DFT results

With r2SCAN+rVV10, we obtain for tetragonal Sn(110)/cubic PbSe(110) (remark: this method failed a lab check: work of separation) a work of separation of 0.80 J/m2.
With r2SCAN+rVV10, we obtain for body-centered cubic Ta(110)/orthorhombic AlO2H(100) (remark: this method failed a lab check: work of separation) a work of separation of 0.75 J/m2.
With r2SCAN+rVV10, we obtain for trigonal TiSe2(0001)/tetragonal TeO2(101) (remark: this method failed a lab check: work of separation) a work of separation of 0.26 J/m2.
Calculations on P63/mmc WS2(0001) on P63mc InN(11-20) with r2SCAN+rVV10 yield a work of separation of 0.45 J/m2, a shortest interatomic distance across the interface of 2.96 Å and an interface dipole Δ of -0.42 eV.